Crystal & Symmetry & System & Theory & Remark & Result \\
\hline
Ba$_2$CaTe$_3$ (barium calcium telluride) & P$\bar{3}$m1, no. 164 & - & r2SCAN & - & lowest ω$_{opt}$(Γ) (< 0 if imaginary) 55.84 cm^-1; direction-averaged lattice contribution to the thermal conductivity at 300 K 3.374 W/m-K; κ$_L$ perpendicular to c at 300 K 3.212 W/m-K; lattice thermal conductivity parallel to c (300 K) 3.698 W/m-K; mean κ$_{lat}$ of the monoisotopic crystal at T = 300 K 3.437 W/m-K \\
diantimony trioxide (Sb$_2$O$_3$) & P2$_1$/c, no. 14 & (010) biaxial strain, ε = -3.6% & HSE06+D3(BJ) & doubtful: it relaxed to a cell whose proportions differ from the given one's by over 8% & lowest ω$_{opt}$(Γ) (< 0 if imaginary) 17.96 cm^-1 \\
intermetallic Fe$_2$Pd$_3$Cu & P4/mmm, no. 123 & at the lattice parameters of Fe$_2$Pd$_3$Au & PBEsol & - & lowest ω$_{opt}$(Γ) (< 0 if imaginary) 70.71 cm^-1 \\
ZnCd$_4$SSe$_4$ & Imm2, no. 44 & shear strain of +3% between the [100] and [010] directions & HSE06 & - & lowest ω$_{opt}$(Γ) (< 0 if imaginary) 36.85 cm^-1 \\